{"formula": "O1 Ti3", "sg": "Pmma, orthorhombic", "xc": "r2SCAN", "shear modulus [GPa]": 100, "Young's modulus [GPa]": 246}